{"compound": "orthorhombic Pd14CuBi", "space_group": "Amm2", "system": "neutral Cu on the Pd site (Cu_{Pd}) (site 1 of 7), 32 atoms per supercell, pure elements as reference", "method": "optB86b-vdW", "remark": "doubtful: it includes the strain energy of another functional's geometry", "energy of formation [eV]": -0.20}
{"compound": "gamma-VH2", "system": "neutral O interstitial (O_{i}), V-rich limit, 24-atom supercell", "method": "DFT-HSE06", "remark": "doubtful: it includes the strain energy of another functional's geometry", "energy of formation [eV]": -4.33}
{"compound": "monoclinic In4Al3AsSb6", "space_group": "Cm", "system": "neutral missing In atom (V_{In}) (site 2 of 4), 42 atoms per supercell, pure elements as reference", "method": "MACE-MPA-0 (machine-learned potential)", "energy of formation [eV]": 1.19}
{"compound": "Ba8Sb5Te", "space_group": "I-4", "system": "neutral N interstitial, 28-atom cell, from the pure elements", "method": "r²SCAN+SOC", "remark": "doubtful: it includes the strain energy of another functional's geometry", "energy of formation [eV]": 1.32}
{"compound": "TaSnPtS6", "system": "neutral missing S atom (V_{S}) (next to 1 Ta) in a sheet, 27 atoms per supercell, pure elements as reference", "method": "DFT-PBEsol", "energy of formation [eV]": 1.50}
{"compound": "rhombohedral ZnO", "space_group": "R3m", "system": "neutral missing O atom (V_{O}) (site 1 of 3), O-rich limit, 24-atom supercell", "method": "r²SCAN+D3(BJ)", "energy of formation [eV]": 4.26}
{"compound": "tetragonal WMo8", "space_group": "I4/mmm", "system": "neutral W on the Mo site (W_{Mo}) (next to 6 Mo and 2 W), W-rich limit, 27-atom supercell", "method": "DFT-PBEsol", "energy of formation [eV]": 0.00}
{"compound": "tetragonal YSeF", "space_group": "P4/nmm", "system": "neutral missing Y atom (V_{Y}), 24 atoms per supercell, pure elements as reference", "method": "DFT (LDA)", "remark": "doubtful: it includes the strain energy of another functional's geometry", "energy of formation [eV]": 7.80}